Relaxed structures from a DFT study of these cases:
- atomic P on the Si-terminated PtSi(011) surface; axes b < a < c, 1.3 P atoms/nm²
- subsurface interstitial P under the Si-terminated PtSi(011) surface; axes b < a < c, 1.3 P atoms/nm²
- inward diffusion of P at the Si-terminated PtSi(011) surface; axes b < a < c, 1.3 P atoms/nm²
- outward diffusion of P at the Si-terminated PtSi(011) surface; axes b < a < c, 1.3 P atoms/nm²
- the transition state for diffusion of P into the Si-terminated PtSi(011) surface; axes b < a < c, 1.3 P atoms/nm²

They can include metastable forms, forms that only their symmetry keeps from distorting, and reference structures, such as a clean host or a free molecule. Many lattices were held, and may come from another functional. Learned potentials proposed many of the starting structures, and made any amorphous part.

A slab (1 P, 32 Pt and 32 Si atoms), relaxed in rev-vdW-DF2 with the first 20 atoms held:
65
Lattice="8.9815 0 0 -1.863 8.7861 0 0 0 24.9" pbc="T T F"
Si 0.197 2.176 5.5
Si 5.962 3.749 5.5
Si 3.756 6.569 5.5
Si 0.54 8.143 5.5
Pt 2.426 1.629 6.359
Pt 6.959 1.682 6.359
Pt 5.985 6.022 6.359
Pt 1.537 6.075 6.359
Pt -0.69 4.241 6.709
Pt 3.758 4.189 6.709
Pt -1.664 8.582 6.709
Pt 2.869 8.634 6.709
Si 4.755 2.121 7.567
Si 1.539 3.695 7.567
Si -0.667 6.514 7.567
Si 5.098 8.088 7.567
Si 1.659 0.991 8.597
Si 7.425 2.565 8.597
Si 5.218 5.384 8.597
Si 2.002 6.958 8.597
Pt 8.385 0.513 9.471
Pt 2.961 4.92 9.492
Pt 3.852 0.447 9.584
Pt 7.427 4.858 9.557
Pt 5.197 3.033 9.72
Pt 0.734 3.065 9.839
Pt -0.249 7.44 9.769
Pt 4.281 7.456 9.868
Si 6.155 0.954 10.607
Si 0.737 5.35 10.628
Si 2.969 2.538 10.679
Si 6.533 6.964 10.688
Si -0.17 1.449 11.72
Si 6.627 4.289 11.766
Si 3.4 5.941 11.75
Si 1.175 8.61 11.783
Pt 4.277 3.805 12.324
Pt -1.097 8.129 12.588
Pt 6.636 1.917 12.716
Pt -0.146 3.714 12.779
Pt 1.173 6.278 12.774
Pt 2.089 1.883 12.921
Pt 3.387 8.16 12.897
Pt 5.693 6.309 12.954
Si 2.176 4.204 13.737
Si -1.012 5.848 13.848
Si 5.68 8.632 13.854
Si 4.094 1.216 14.001
P 5.447 2.873 14.573
Si 1.313 0.305 14.904
Si 5.008 5.036 14.989
Si 8.137 3.174 15.151
Si 2.693 7.514 15.187
Pt 0.423 6.916 15.625
Pt 1.424 2.666 15.782
Pt 8.206 0.831 15.946
Pt 2.756 5.128 15.878
Pt 4.94 7.223 16.015
Pt 7.195 5.299 16.074
Pt 3.407 0.681 16.203
Pt 6.237 2.648 16.751
Si 3.779 2.995 16.864
Si 0.493 4.718 16.894
Si 7.336 7.583 16.937
Si 5.726 0.365 17.075

A slab (1 P, 32 Pt and 32 Si atoms), relaxed in rev-vdW-DF2 with the first 20 atoms held:
65
Lattice="8.9815 0 0 -1.863 8.7861 0 0 0 24.9" pbc="T T F"
Si 0.197 2.176 5.5
Si 5.962 3.749 5.5
Si 3.756 6.569 5.5
Si 0.54 8.143 5.5
Pt 2.426 1.629 6.359
Pt 6.959 1.682 6.359
Pt 5.985 6.022 6.359
Pt 1.537 6.075 6.359
Pt -0.69 4.241 6.709
Pt 3.758 4.189 6.709
Pt -1.664 8.582 6.709
Pt 2.869 8.634 6.709
Si 4.755 2.121 7.567
Si 1.539 3.695 7.567
Si -0.667 6.514 7.567
Si 5.098 8.088 7.567
Si 1.659 0.991 8.597
Si 7.425 2.565 8.597
Si 5.218 5.384 8.597
Si 2.002 6.958 8.597
Pt 3.858 0.457 9.51
Pt 8.4 0.518 9.492
Pt 2.971 4.908 9.493
Pt 7.418 4.856 9.517
Pt 5.195 3.037 9.808
Pt 0.732 3.077 9.819
Pt -0.239 7.43 9.803
Pt 4.292 7.46 9.807
Si 6.171 0.945 10.639
Si 2.98 2.551 10.635
Si 0.735 5.345 10.638
Si 6.525 6.939 10.671
Si -0.15 1.432 11.716
Si 6.626 4.246 11.74
Si 3.429 5.816 11.722
Si 1.212 8.634 11.747
Pt 4.413 3.718 12.596
Pt -1.041 8.143 12.606
Pt 3.457 8.089 12.601
Pt -0.181 3.719 12.671
Pt 2.114 1.927 12.807
Pt 1.195 6.263 12.798
Pt 6.646 1.856 12.876
Pt 5.744 6.28 12.911
Si 4.401 1.447 13.717
Si 2.13 4.188 13.73
Si 5.727 8.575 13.809
Si -0.985 5.87 13.877
Si 1.312 0.324 14.849
Si 7.864 2.89 14.845
Si 4.779 4.758 14.79
Si 2.696 7.549 14.876
Pt 1.192 2.66 15.61
Pt 4.917 7.045 15.63
Pt 0.512 7.065 15.621
Pt 3.519 0.852 15.805
Pt 2.651 5.143 15.86
Pt 8.083 0.707 15.987
P 6.177 3.653 16.154
Pt 7.33 5.596 16.213
Si 0.465 4.746 16.788
Si 3.307 3.027 16.918
Si 3.916 8.78 16.886
Si -1.456 7.78 17.079
Pt 5.358 2.12 17.546

A slab (1 P, 32 Pt and 32 Si atoms), relaxed in rev-vdW-DF2 with the first 20 atoms held:
65
Lattice="8.9815 0 0 -1.863 8.7861 0 0 0 24.9" pbc="T T F"
Si 0.197 2.176 5.5
Si 5.962 3.749 5.5
Si 3.756 6.569 5.5
Si 0.54 8.143 5.5
Pt 2.426 1.629 6.359
Pt 6.959 1.682 6.359
Pt 5.985 6.022 6.359
Pt 1.537 6.075 6.359
Pt -0.69 4.241 6.709
Pt 3.758 4.189 6.709
Pt -1.664 8.582 6.709
Pt 2.869 8.634 6.709
Si 4.755 2.121 7.567
Si 1.539 3.695 7.567
Si -0.667 6.514 7.567
Si 5.098 8.088 7.567
Si 1.659 0.991 8.597
Si 7.425 2.565 8.597
Si 5.218 5.384 8.597
Si 2.002 6.958 8.597
Pt 8.39 0.494 9.447
Pt 2.984 4.917 9.531
Pt 7.434 4.858 9.502
Pt 3.8 0.483 9.651
Pt -0.218 7.408 9.739
Pt 5.183 3.03 9.781
Pt 4.237 7.486 9.814
Pt 0.763 3.078 9.875
Si 6.532 6.994 10.618
Si 6.141 0.96 10.653
Si 0.782 5.365 10.689
Si 2.999 2.591 10.799
Si -0.255 1.544 11.593
Si 6.717 4.291 11.737
Si 3.513 5.871 11.742
Si 1.065 8.347 11.721
Pt -0.048 3.723 12.682
Pt 4.538 3.885 12.676
P 1.157 0.344 12.811
Pt 6.658 1.912 12.789
Pt 5.788 6.361 12.801
Pt 3.316 8.125 12.78
Pt 1.304 6.192 12.898
Pt 2.417 2.217 13.122
Si -0.937 5.779 13.709
Si 4.514 1.549 13.909
Si 2.312 4.341 13.994
Si 5.322 8.652 14.027
Pt -1.519 7.905 14.513
Si 5.025 4.945 14.935
Si 8.255 3.245 15.03
Si 2.793 7.708 15.16
Pt 5.898 2.805 15.606
Pt 0.674 7.032 15.877
Pt 8.012 1.085 16.032
Pt 1.512 2.822 15.977
Pt 7.276 5.346 15.959
Pt 2.858 5.359 16.03
Pt 3.714 1.031 16.128
Pt 5.032 7.19 16.051
Si 1.404 0.403 16.392
Si 3.899 3.355 16.937
Si 0.531 4.85 16.889
Si 5.913 0.517 17.051
Si 7.156 7.444 17.356

A slab (1 P, 32 Pt and 32 Si atoms), relaxed in rev-vdW-DF2 with the first 20 atoms held:
65
Lattice="8.9815 0 0 -1.863 8.7861 0 0 0 24.9" pbc="T T F"
Si 0.197 2.176 5.5
Si 5.962 3.749 5.5
Si 3.756 6.569 5.5
Si 0.54 8.143 5.5
Pt 2.426 1.629 6.359
Pt 6.959 1.682 6.359
Pt 5.985 6.022 6.359
Pt 1.537 6.075 6.359
Pt -0.69 4.241 6.709
Pt 3.758 4.189 6.709
Pt -1.664 8.582 6.709
Pt 2.869 8.634 6.709
Si 4.755 2.121 7.567
Si 1.539 3.695 7.567
Si -0.667 6.514 7.567
Si 5.098 8.088 7.567
Si 1.659 0.991 8.597
Si 7.425 2.565 8.597
Si 5.218 5.384 8.597
Si 2.002 6.958 8.597
Pt 3.86 0.464 9.537
Pt 8.388 0.511 9.472
Pt 2.976 4.911 9.516
Pt 7.414 4.853 9.544
Pt -0.228 7.43 9.75
Pt 5.179 3.041 9.791
Pt 0.727 3.072 9.821
Pt 4.291 7.463 9.823
Si 6.166 0.957 10.612
Si 0.75 5.351 10.622
Si 2.969 2.562 10.681
Si 6.532 6.942 10.664
Si -0.14 1.439 11.709
Si 3.432 5.824 11.747
Si 1.21 8.628 11.749
Si 6.646 4.227 11.762
Pt -1.072 8.093 12.459
Pt 4.402 3.77 12.639
Pt -0.103 3.689 12.679
Pt 3.425 8.084 12.671
Pt 6.613 1.887 12.764
Pt 1.198 6.284 12.793
Pt 2.174 1.888 12.885
Pt 5.74 6.278 12.919
Si 5.684 8.582 13.697
Si 4.425 1.449 13.816
Si 2.151 4.185 13.758
Si -0.974 5.837 13.753
P 1.299 0.403 14.794
Si 4.862 4.766 14.931
Si 8.113 3.193 14.977
Si 2.694 7.58 14.986
Pt 0.406 7.069 15.529
Pt 5.809 2.634 15.556
Pt 4.951 7.085 15.73
Pt 8.045 0.86 15.765
Pt 2.607 5.24 15.832
Pt 1.381 2.637 15.879
Pt 7.146 5.269 15.898
Pt 3.61 0.865 16.105
Si 5.884 0.366 16.834
Si 0.402 4.787 16.838
Si 7.18 7.527 16.83
Si 3.75 3.266 16.924
Si 1.593 0.588 17.534
